Computed values

Crystal	Symmetry	System	measured	Functional	Computed band gap [eV]
LiSeO3F	C2/m, no. 12	lattice parameters set to LiSO3F values	-	r2SCAN+D3(BJ)	4.52
PtLi2Cu4	I4/mmm, no. 139	-	-	DFT-PBEsol	0.00
Sc2TiInO	P4/mmm, no. 123	-	-	LDA+U+SOC	0.00
CdZnGaAl2	I4mm	-	-	DFT-HSE06	0.00
AgI	Cmme	-	AgI (phase not stated): band gap = 2.8 eV (298 K)	SCAN0	3.79
NiCuTe	F-43m, no. 216	at a pressure of 5 GPa	-	MS2	0.00
Zr6C2B	P-31m, no. 162	-	-	DFT-HSE06	0.00
GaAl3BAs5	R3m	-1.5% biaxial strain in the (0001) plane	-	r2SCAN+SOC	0.48
K6Hg3O	C2/m, no. 12	at a pressure of 1 GPa	-	DFT-r2SCAN	0.00
TaV2SiC4	P3m1, no. 156	+2% (10-10) biaxial strain	-	DFT-PBEsol	0.00
Sr2CN2F2	P-3m1	-	-	DFT-HSE06	4.95
PdP2	C2/c, no. 15	uniaxially strained by -2.4% along [001]	unstrained PdP2 (C2/c): band gap = 0.65 eV	GLLB-SC	1.03